* CuLuO$_{2}$ (P6$_{3}$/mmc): r2SCAN ΔE$_{f}$ -2.6 eV/atom
* Ni$_{3}$CoScMg (R3m): vdW-DF2 (remark: doubtful: it includes the strain energy of another functional's geometry) ΔE$_{f}$ -0.4 eV/atom
* AlTlCu$_{2}$Se$_{4}$ (I$\bar{4}$): PBEsol ΔE$_{f}$ -0.4 eV/atom
* Pt$_{6}$WTi (P$\bar{6}$m2): r2SCAN ΔE$_{f}$ -0.6 eV/atom
* N$_{2}$H$_{8}$AtCl (F$\bar{4}$3m): PBEsol ΔE$_{f}$ -0.6 eV/atom
* ordered Mg$_{0.25}$Hg$_{0.5}$Zn$_{0.25}$S (R3m): HSE06 ΔE$_{f}$ -0.7 eV/atom
* Gd$_{3}$C (Immm): PBEsol ΔE$_{f}$ -0.2 eV/atom
* AlZn$_{2}$Cu (Pmm2): PBEsol ΔE$_{f}$ -0.1 eV/atom
* SnZn3Se3Te (R3m): r2SCAN ΔE$_{f}$ -0.6 eV/atom
* SnCu$_{2}$Au$_{2}$Sb (I4mm): PBEsol ΔE$_{f}$ -0.1 eV/atom
* SnHgPbS$_{3}$ (P3m1): PBEsol ΔE$_{f}$ -0.4 eV/atom
* Mo$_{2}$H (C2/m): r2SCAN ΔE$_{f}$ 0.1 eV/atom
* K$_{2}$CN$_{2}$ (C2/m): RPA@r2SCAN ΔE$_{f}$ -0.5 eV/atom
* InSnRbCl$_{6}$ (P312): vdW-DF-cx ΔE$_{f}$ -1.5 eV/atom
* η-Sn$_{4}$Au (Ccce): OFR2 ΔE$_{f}$ 0.0 eV/atom; vs expt.: Sn4Au (η, Aea2): formation enthalpy = -38.7 kJ/mol (273 K)
* ZrBa$_{2}$GeO$_{6}$ (Fm$\bar{3}$m): PBEsol ΔE$_{f}$ -2.9 eV/atom